DFT results

Calculations on a neutral titanium vacancy defect (8-fold site) in Pt3Ti5 (P6_3/mcm, #193) (32-atom cell, Ti-rich) with r²SCAN yield a ΔEf of 1.56 eV.
Calculations on Ta substituting for Zr (site 1 of 2) in ScHfZr6 (P-6m2) (1 in 18) with r²SCAN+SOC yield a density of states within about 0.4 eV of the Fermi energy of 0.867 states/eV per atom.